strained cells' stresses (r2SCAN+rVV10) run on PbCuScTe3 [#63], temperature: 600, bands: hse06, carriers: electrons, doping: 19 finished: longitudinal elastic modulus (AMSET input) = 70 GPa
strained cells' levels (r2SCAN, without spin-orbit coupling) run on gamma-indium(III) selenide finished: CBM deformation potential E_def = 2.0 eV
r2SCAN+rVV10 run on BiIn2Se4 [#74] finished: net magnetic moment μ = 0.0 Bohr magnetons per atom
DFT (r2SCAN) run on Co4Sn6Te3S3(10-11) surface [#148], nonmagnetic calculation finished: work function φ = 4.4 eV
G₀W₀@r2SCAN, with r2SCAN's spin-orbit correction run on spinel cadmium aluminate, wavelength: 213, thickness: 1000, diameter: 30, bias: 2, gap: G0W0, bands: semilocal finished: computed energy gap of the photodiode's absorbing layer = 5.45 eV
DFT (r2SCAN) run on MnIr2Se4 [#12] finished: shear modulus of elasticity = 43 GPa, Young's modulus = 109 GPa
Boltzmann equation in PET-MAD, on a structure that the potential relaxed and DFT didn't run on MgBeF4 [#88], temperature: 300 finished: direction-averaged lattice thermal conductivity at 300 K from the phonon BTE with a machine-learning interatomic potential = 3.44 W/(m·K), κL along the highest-κL direction (BTE, MLIP, 300 K) = 4.13 W/(m·K), lowest principal lattice thermal conductivity (LTC) at 300 K from a phonon BTE calculation with a machine learning potential (MLP) = 2.06 W/(m·K), κL anisotropy (max/min) at 300 K from the phonon BTE with an ML potential = 2.01, orientation-averaged phonon thermal conductivity at 300 K excluding phonon-isotope scattering (BTE with MLIP force constants) = 3.45 W/(m·K), MLIP-BTE average phonon linewidth normalized by frequency at 300 K = 3.70 %
DFT (r2SCAN) run on Li2CaSi4S4(0001) surface [#164] finished: ionization energy = 3.6 eV